{"formula": "C12H24CaCl2N6O7", "sg": "C2", "case": "hole-type charge carriers", "xc": "HSE06 with spin–orbit coupling", "Seebeck coefficient at 900 K (doping 1e+18 per cm³) [μV/K]": 762, "Seebeck coefficient at 900 K (doping 1e+19 per cm³) [μV/K]": 563, "Seebeck coefficient at 900 K (doping 1e+20 per cm³) [μV/K]": 364, "Seebeck coefficient at 900 K (doping 1e+21 per cm³) [μV/K]": 156}
{"formula": "Ba3SrTa2O9", "sg": "P-3m1", "case": "electrons as charge carriers", "xc": "r2SCAN with spin–orbit coupling", "Seebeck coefficient at 900 K (doping 1e+18 per cm³) [μV/K]": -752, "Seebeck coefficient at 900 K (doping 1e+19 per cm³) [μV/K]": -554, "Seebeck coefficient at 900 K (doping 1e+20 per cm³) [μV/K]": -358, "Seebeck coefficient at 900 K (doping 1e+21 per cm³) [μV/K]": -169}